Computed values

* MgHgS2 (Cm), magnesium-site gold (site 2 of 2), 1 in 8: GAM calculated energy gap between occupied and unoccupied states 0.189 eV
* Ge7S2Se4Te (R3m), Cl substituting for Te, 1 in 4: DFT-PBEsol (remark: doubtful: it relaxed to a cell whose proportions differ from the given one's by over 8%) calculated energy gap between occupied and unoccupied states 0.000 eV
* AgAsO3 (R-3), silver-site copper, 1 in 8: hybrid DFT (HSE06) calculated energy gap between occupied and unoccupied states 1.317 eV
* SiO2 (I-42d), silicon-site lithium, 12.5% Li: r2SCANh (remark: doubtful: the k-mesh, or the interpolation on it, may be too coarse) calculated energy gap between occupied and unoccupied states 0.360 eV